cubic potassium manganese iodide K₂MnI₆ (No. 225); DFT (r2SCAN); largest single-site spin moment (m_max) 3.741 Bohr magnetons
RbFeGaF6 (P312); rSCAN; largest single-site spin moment (m_max) 3.617 Bohr magnetons
VWS3Se (P3m1), at 8 GPa; HISS; largest single-site spin moment (m_max) 1.149 Bohr magnetons
monoclinic indium manganese hafnium sulfide In₂MnHf₂S₆ (No. 12); DFT (PBEsol); largest single-site spin moment (m_max) 4.129 Bohr magnetons
cubic perovskite NiKF₃, ε_biax = -0.75% in the (001) plane; TPSS; largest single-site spin moment (m_max) 1.601 Bohr magnetons; vs lab value: unstrained NiKF3 (perovskite, Pm-3m): ordered moment = 1.9 μB (for Ni, neutron diffraction)
orthorhombic copper molybdenum oxide CuMoO₄ (No. 63); PBEsol+SOC; largest single-site spin moment (m_max) 0.606 Bohr magnetons; largest magnitude of the atomic orbital moment μ_L 0.122 Bohr magnetons
tetragonal beryllium manganese telluride BeMn₃Te₄ (No. 115), uniaxial [110] strain of +0.75%; hybrid DFT (HSE06); largest single-site spin moment (m_max) 4.470 Bohr magnetons
monoclinic iron gallium iodide FeGaI₆ (No. 8), external pressure of 2 GPa; PBEsol0; largest single-site spin moment (m_max) 3.790 Bohr magnetons
trigonal VMo₂S₄Se₂ (No. 156); HSE06+D3(BJ); largest single-site spin moment (m_max) 1.234 Bohr magnetons
rhombohedral vanadium titanium niobium sulfide VTiNbS₆ (No. 146); HSE06+D3(BJ); largest single-site spin moment (m_max) 1.679 Bohr magnetons
tetragonal vanadium gallium sulfide V₂GaS₄ (No. 141); hybrid DFT (HSE06); largest single-site spin moment (m_max) 2.069 Bohr magnetons
Zn6MnO8 (Fm-3m); hybrid DFT (HSE06); largest single-site spin moment (m_max) 3.016 Bohr magnetons
CsLiFeS2 (Cmme), spins parallel; WC; largest single-site spin moment (m_max) 3.129 Bohr magnetons
rhombohedral iron manganese titanium oxide FeMn₂TiO₆ (No. 146); hybrid DFT (HSE06); largest single-site spin moment (m_max) 4.450 Bohr magnetons
HfFe4Al (F-43m), spins tetrahedral; DFT (PBEsol); largest single-site spin moment (m_max) 1.066 Bohr magnetons; energy relative to the FM-initialized state 128.2 meV per Fe atom
trigonal rubidium lithium iridium chloride RbLiIrCl₆ (No. 149); hybrid DFT (HSE06); largest single-site spin moment (m_max) 0.676 Bohr magnetons